Simulation summary

| crystal | symmetry | method | result |
|---|---|---|---|
| orthorhombic Ca₃Ag₂Au₂ intermetallic | Cmmm, orthorhombic | r2SCAN meta-GGA | number of electrons in occupied 4d states per Ag atom 9.9; Ag 4d-band center vs. EF (occupied states) -4.82 eV; number of electrons in occupied 5d states per Au atom 9.8; Au 5d-band center vs. EF (occupied states) -4.87 eV |
| orthorhombic Sc₂Zn₂Al intermetallic | Immm, orthorhombic | r2SCAN meta-GGA | number of electrons in occupied 3d states per Sc atom 1.9; Sc 3d-band center vs. EF (occupied states) -1.40 eV; number of electrons in occupied 3d states per Zn atom 9.9; Zn 3d-band center vs. EF (occupied states) -7.56 eV; number of electrons in occupied 3p states per Al atom 3.3; Al 3p-band center vs. EF (occupied states) -2.63 eV |
| hexagonal lanthanum palladium arsenide (LaPdAs) | P6₃/mmc, hexagonal | r2SCAN meta-GGA | number of electrons in occupied 4s states per As atom 1.5; As 4s-band center vs. EF (occupied states) -11.55 eV; number of electrons in occupied 4p states per As atom 3.8; As 4p-band center vs. EF (occupied states) -3.43 eV |
| tetragonal BaRhGa₆ intermetallic | P4/mmm, tetragonal | r2SCAN meta-GGA | number of electrons in occupied 5p states per Ba atom 5.9; Ba 5p-band center vs. EF (occupied states) -13.37 eV; number of electrons in occupied 4d states per Rh atom 8.4; Rh 4d-band center vs. EF (occupied states) -2.45 eV; number of electrons in occupied 4s states per Ga atom 1.1; Ga 4s-band center vs. EF (occupied states) -6.40 eV |
| monoclinic C₁₄H₁₇FN₂O₂S | P2₁, monoclinic | r²SCAN+rVV10 | number of electrons in occupied 2p states per N atom 3.3; normalized first moment of the occupied N 2p projected density of states about the VBM -4.70 eV; number of electrons in occupied 3p states per S atom 2.6; normalized first moment of the occupied S 3p projected density of states about the VBM -4.69 eV; number of electrons in occupied 2p states per F atom 5.3; normalized first moment of the occupied F 2p projected density of states about the VBM -6.09 eV |
| monoclinic La₂CoNi intermetallic | P2₁/m, monoclinic | r2SCAN meta-GGA | number of electrons in occupied 5d states per La atom 2.4; La 5d-band center vs. EF (occupied states) -1.78 eV; number of electrons in occupied 4f states per La atom 0.2; La 4f-band center vs. EF (occupied states) -1.42 eV; number of electrons in occupied 3d states per Co atom 7.8; Co 3d-band center vs. EF (occupied states) -1.85 eV |
| Ra2CeIrO6 | Fm-3m | r2SCAN meta-GGA | number of electrons in occupied 2p states per O atom 4.9; O 2p-band center vs. EF (occupied states) -3.53 eV |
| rhombohedral Sc₄Rh₂Ga intermetallic | R3̄m, rhombohedral | r2SCAN meta-GGA | number of electrons in occupied 3d states per Sc atom 1.8; Sc 3d-band center vs. EF (occupied states) -1.97 eV; number of electrons in occupied 4d states per Rh atom 8.4; Rh 4d-band center vs. EF (occupied states) -2.80 eV; number of electrons in occupied 4s states per Ga atom 1.3; Ga 4s-band center vs. EF (occupied states) -6.64 eV |
| C8H8O3S | P21/c | r²SCAN+rVV10 | number of electrons in occupied 2p states per C atom 2.9; normalized first moment of the occupied C 2p projected density of states about the VBM -4.51 eV; number of electrons in occupied 1s states per H atom 0.7; normalized first moment of the occupied H 1s projected density of states about the VBM -5.39 eV; number of electrons in occupied 2p states per O atom 4.7; normalized first moment of the occupied O 2p projected density of states about the VBM -3.02 eV |
| Zr5S4 | I4/m | r2SCAN meta-GGA | number of electrons in occupied 4d states per Zr atom 3.2; Zr 4d-band center vs. EF (occupied states) -2.34 eV; number of electrons in occupied 3p states per S atom 4.5; S 3p-band center vs. EF (occupied states) -4.94 eV |
| rhombohedral hafnium tantalum carbide (Hf₃TaC₄) | R3̄m, rhombohedral | r2SCAN meta-GGA | number of electrons in occupied 5d states per Hf atom 2.8; number of electrons in occupied 5d states per Ta atom 3.6; number of electrons in occupied 2p states per C atom 3.4; C 2p-band center vs. EF (occupied states) -3.61 eV |
| BaNpMoO6 | C2 | r²SCAN+U | number of electrons in occupied 5p states per Ba atom 5.9; normalized first moment of the occupied Ba 5p projected density of states about the VBM -11.82 eV; number of electrons in occupied 6d states per Np atom 1.6; normalized first moment of the occupied Np 6d projected density of states about the VBM -4.86 eV; number of electrons in occupied 5f states per Np atom 3.6; normalized first moment of the occupied Np 5f projected density of states about the VBM -2.69 eV |
| La2NiIr3Sb4 | P-4m2 | r2SCAN meta-GGA | number of electrons in occupied 5d states per Ir atom 8.2; Ir 5d-band center vs. EF (occupied states) -2.94 eV; number of electrons in occupied 5s states per Sb atom 1.5; Sb 5s-band center vs. EF (occupied states) -10.36 eV; number of electrons in occupied 5p states per Sb atom 3.3; Sb 5p-band center vs. EF (occupied states) -4.13 eV |
| tetragonal La₃Ni₂P₂N₃ | I4/mmm, tetragonal | r2SCAN meta-GGA | number of electrons in occupied 3p states per P atom 3.2; P 3p-band center vs. EF (occupied states) -5.27 eV; number of electrons in occupied 2p states per N atom 4.0; N 2p-band center vs. EF (occupied states) -3.37 eV |
| In12GaBi3 | P4/mmm | r2SCAN meta-GGA | number of electrons in occupied 4p states per Ga atom 1.6; Ga 4p-band center vs. EF (occupied states) -3.56 eV; number of electrons in occupied 6s states per Bi atom 1.8; Bi 6s-band center vs. EF (occupied states) -10.63 eV; number of electrons in occupied 6p states per Bi atom 3.0; Bi 6p-band center vs. EF (occupied states) -2.77 eV |
| ZrAu4In | Cmmm | r2SCAN meta-GGA | number of electrons in occupied 5p states per In atom 2.5; In 5p-band center vs. EF (occupied states) -4.47 eV |
| rhombohedral Mg₂P₂Se₆ | R3̄, rhombohedral | r²SCAN+rVV10 | number of electrons in occupied 3p states per P atom 3.0; number of electrons in occupied 4p states per Se atom 4.7; normalized first moment of the occupied Se 4p projected density of states about the VBM -2.14 eV |
| monoclinic C₁₂H₁₆Cs₂N₁₂O₁₆Zn | C2/m, monoclinic | r²SCAN+rVV10 | number of electrons in occupied 2p states per O atom 4.8; normalized first moment of the occupied O 2p projected density of states about the VBM -2.82 eV; number of electrons in occupied 2p states per N atom 4.0; normalized first moment of the occupied N 2p projected density of states about the VBM -4.87 eV; number of electrons in occupied 1s states per H atom 0.4; normalized first moment of the occupied H 1s projected density of states about the VBM -7.21 eV |
| orthorhombic cesium copper niobium sulfide (Cs₂CuNbS₄) | Fddd, orthorhombic | r²SCAN+rVV10 | number of electrons in occupied 5p states per Cs atom 6.0; normalized first moment of the occupied Cs 5p projected density of states about the VBM -8.19 eV; number of electrons in occupied 3d states per Cu atom 9.6; normalized first moment of the occupied Cu 3d projected density of states about the VBM -2.03 eV; number of electrons in occupied 4d states per Nb atom 4.0; number of electrons in occupied 3p states per S atom 4.8 |
| orthorhombic sodium iron nitride (Na₂FeN₂) | Ibam, orthorhombic | r2SCAN meta-GGA | number of electrons in occupied 3d states per Fe atom 6.1; Fe 3d-band center vs. EF (occupied states) -4.09 eV; number of electrons in occupied 2p states per N atom 4.3; N 2p-band center vs. EF (occupied states) -3.59 eV |
| monoclinic barium gadolinium palladium oxide (Ba₄GdPd₃O₁₂) | C2/m, monoclinic | r2SCAN meta-GGA | number of electrons in occupied 4d states per Pd atom 7.8; Pd 4d-band center vs. EF (occupied states) -3.96 eV; number of electrons in occupied 2p states per O atom 5.0; O 2p-band center vs. EF (occupied states) -2.28 eV |
| trigonal LaScCu₂Ga₂ intermetallic | P3̄m1, trigonal | r2SCAN meta-GGA | number of electrons in occupied 3d states per Cu atom 9.6; Cu 3d-band center vs. EF (occupied states) -3.22 eV; number of electrons in occupied 4s states per Ga atom 1.3; Ga 4s-band center vs. EF (occupied states) -6.36 eV; number of electrons in occupied 4p states per Ga atom 2.7; Ga 4p-band center vs. EF (occupied states) -1.99 eV |
| NiFe5(PO4)6 | P1 | r²SCAN+U | number of electrons in occupied 3d states per Ni atom 8.0; normalized first moment of the occupied Ni 3d projected density of states about the VBM -3.46 eV; number of electrons in occupied 3d states per Fe atom 5.6; normalized first moment of the occupied Fe 3d projected density of states about the VBM -6.04 eV; number of electrons in occupied 3p states per P atom 1.0; normalized first moment of the occupied P 3p projected density of states about the VBM -5.20 eV |
| orthorhombic cesium nickel actinium fluoride (CsNiAcF₆) | Imma, orthorhombic | r²SCAN+U | number of electrons in occupied 5p states per Cs atom 5.9; normalized first moment of the occupied Cs 5p projected density of states about the VBM -5.61 eV; number of electrons in occupied 3d states per Ni atom 8.1; normalized first moment of the occupied Ni 3d projected density of states about the VBM -1.49 eV; number of electrons in occupied 6d states per Ac atom 0.8; normalized first moment of the occupied Ac 6d projected density of states about the VBM -3.38 eV |
| monoclinic LaAu₁₁Al intermetallic | C2/m, monoclinic | r2SCAN meta-GGA | number of electrons in occupied 5d states per La atom 2.0; La 5d-band center vs. EF (occupied states) -3.52 eV; number of electrons in occupied 4f states per La atom 0.2; La 4f-band center vs. EF (occupied states) -2.55 eV; number of electrons in occupied 5d states per Au atom 9.7; Au 5d-band center vs. EF (occupied states) -4.62 eV |
| monoclinic Ba₃PtBi₃ intermetallic | C2/m, monoclinic | r²SCAN+rVV10 | number of electrons in occupied 6p states per Bi atom 4.2; Bi 6p-band center vs. EF (occupied states) -1.89 eV |
| CaRhPN | P4/nmm | r2SCAN meta-GGA | number of electrons in occupied 4d states per Rh atom 8.4; Rh 4d-band center vs. EF (occupied states) -3.75 eV; number of electrons in occupied 3p states per P atom 3.0; P 3p-band center vs. EF (occupied states) -5.96 eV; number of electrons in occupied 2p states per N atom 4.5; N 2p-band center vs. EF (occupied states) -4.06 eV |
| Y2HfPd9 | P4/mmm | r2SCAN meta-GGA | number of electrons in occupied 4d states per Y atom 2.0; Y 4d-band center vs. EF (occupied states) -2.82 eV; number of electrons in occupied 5d states per Hf atom 2.7; Hf 5d-band center vs. EF (occupied states) -3.22 eV; number of electrons in occupied 4d states per Pd atom 9.3; Pd 4d-band center vs. EF (occupied states) -2.82 eV |
| tetragonal magnesium zinc selenide (MgZnSe₂) | P4̄m2, tetragonal | r²SCAN+rVV10 | number of electrons in occupied 3d states per Zn atom 10; normalized first moment of the occupied Zn 3d projected density of states about the VBM -5.97 eV; number of electrons in occupied 4p states per Se atom 5.3; normalized first moment of the occupied Se 4p projected density of states about the VBM -1.87 eV |
| monoclinic lithium indium molybdenum oxide (LiInMo₂O₈) | C2/c, monoclinic | r2SCAN meta-GGA | number of electrons in occupied 2p states per O atom 4.8; normalized first moment of the occupied O 2p projected density of states about the VBM -2.13 eV |
| monoclinic Ni₂(SeO₃)(SeO₄) | Cm, monoclinic | r²SCAN+U+rVV10 | number of electrons in occupied 3d states per Ni atom 8.2; normalized first moment of the occupied Ni 3d projected density of states about the VBM -2.40 eV; number of electrons in occupied 4p states per Se atom 1.7; normalized first moment of the occupied Se 4p projected density of states about the VBM -5.13 eV; number of electrons in occupied 2p states per O atom 4.9; normalized first moment of the occupied O 2p projected density of states about the VBM -2.86 eV |
| monoclinic La₆CoIn₂ intermetallic | C2/m, monoclinic | r2SCAN meta-GGA | number of electrons in occupied 5d states per La atom 2.2; La 5d-band center vs. EF (occupied states) -1.37 eV; number of electrons in occupied 4f states per La atom 0.2; La 4f-band center vs. EF (occupied states) -1.22 eV; number of electrons in occupied 3d states per Co atom 7.8; Co 3d-band center vs. EF (occupied states) -2.44 eV |